Simulation summary

Crystal; Symmetry; System; Theory; Remark; Result; measured
GaAl3O6; R3; Ge substituting for Ga, 1 in 4; GGA-PBE; -; "total spin magnetic moment of the cell 1 μ_B; maximum local spin moment 0.622 μ_B"; -
Ti2C; C2/m; P substituting for C, 1 in 12; MACE-MPA-0 (machine-learned potential); -; substitution energy E_sub 0.62 eV; -
Fe3CoB4; Pm; -; GGA-PBEsol; -; "density of electronic states g(E) within roughly 0.4 eV on either side of the Fermi level 0.746 states/eV per atom; spin polarization P close to the Fermi level -57.81 %; maximum local spin moment 1.269 μ_B"; -
chalcopyrite GaCuSe₂ (110); -; 5.9 Å thick film; DFT-LDA; -; electron affinity χ 4.98 eV; GaCuSe2 (I-42d): electron affinity = 4 eV
yttrium aluminum germanide (YAl₂Ge₂); No. 164; Ga on the Ge site, 1/12 substitution; GGA-PBEsol; -; "length of lattice vector a 4.215 Å; unit cell dimension c 6.598 Å; mean dopant-site bond length (CN = 4) 2.515 Å; per-atom volume change ΔV/V_0 0.062 %"; -
Zr₂N₂ClBr; No. 160; sheet, 1 layer thick; DFT-LDA; doubtful; electron affinity χ 4.58 eV; -
Ti₂CN; No. 123; O on the N site, 25% O doping; GGA-PBE; -; density of electronic states g(E) within roughly 0.4 eV on either side of the Fermi level 0.342 states/eV per atom; -
Sr2ZnBi2; Ibam; La substituting for Sr, 25% La; DFT-LDA; doubtful; density of electronic states g(E) within roughly 0.4 eV on either side of the Fermi level 0.300 states/eV per atom; -
Ag3ClF2; I4/mmm; -; DFT-LDA; doubtful: it includes the strain energy of another functional's geometry; mixing enthalpy with respect to Fm3̄m AgF and Fm3̄m AgCl -2.886 meV/atom; -
WSTe; No. 160; sheet, 2L; r²SCAN; doubtful; ionization potential 3.07 eV; -
AlBN₂; No. 115; Pb on the Al site, 1/8 substitution; GGA-PBE; -; substitution energy E_sub 8.66 eV; -
Bi2Te3; R-3m; sheet, 1 layer; rev-vdW-DF2; -; electron affinity χ 4.50 eV; Bi2Te3 (R-3m): electron affinity = 5.2 eV
Cd2TeS; P-4m2; -; RPBE+D3; -; electron band mass 0.09 m0; -
Sn₄GeCSi₁₀; No. 8; -; SevenNet-0 (machine-learned potential); -; "VRH shear modulus G 23.06 GPa; Hill Young's modulus E_H 61.69 GPa; highest zone-center phonon frequency of the computed cell 548.0 cm⁻¹; mixing enthalpy with respect to Cm Sn₂GeSi₅ and Cm Sn₂CSi₅ 39.62 meV/atom"; -
AgSbI4; P3m1; Bi substituting for Sb, 1 in 4; PBE+D3(BJ); doubtful: the average over energy may be far from the value at the Fermi level itself, and can even change the other way; density of electronic states g(E) within roughly 0.4 eV on either side of the Fermi level 0.436 states/eV per atom; -
Co-Ni-Al compound CoNi₄Al₅; No. 123; (110)-oriented surface, 8.0 Å thick film; MEAM (force field); -; γ_surf 1.53 J m⁻²; -
ZnMgGeO₄; No. 74; -; DFT-LDA; -; electron band mass 0.27 m0; -
GaB3P4; P-43m; -; GGA-PBEsol; -; formation energy from the elements -0.22 eV/atom; -
FeB-type HfSi (001); -; 7.8 Å thick film; GGA-PBEsol; -; density of electronic states g(E) within roughly 0.2 eV on either side of the Fermi level 0.779 states/eV per atom; -
lanthanum zinc tin germanide (La₂Zn₆SnGe₂); No. 38; -; PET-OMat-S (machine-learned potential); -; "VRH shear modulus G 35.38 GPa; Hill Young's modulus E_H 90.03 GPa; highest zone-center phonon frequency of the computed cell 226.8 cm⁻¹; mixing enthalpy with respect to P6̄2m La₂Zn₆Ge₃ and P6̄2m La₂Zn₆Sn₃ 8.458 meV/atom; Hill-averaged Poisson ratio 0.272; speed of sound (longitudinal, polycrystalline) 4.067 km s⁻¹"; -
hafnium titanium oxide (HfTiO₄); No. 12; (110)-oriented surface, 3.6 Å thick film; PBE+U; -; electron affinity χ 3.24 eV; -
Sb₂Se₂Te; No. 166; neutral H in an interstitial position, 35-atom supercell, +1% in-plane biaxial strain, (0001)-oriented in the ordered crystal's frame, pure-element reservoirs; MACE-MPA-0+D3(BJ) (machine-learned potential); -; formation enthalpy 0.48 eV; -
TaSiC₂; No. 186; -; GGA-PBE; -; formation energy from the elements -0.02 eV/atom; -
indium aluminum oxide (InAlO₃); No. 194; (101̄0)-oriented surface, 5.6 Å thick film; GGA-PBEsol; -; electron affinity χ 4.53 eV; -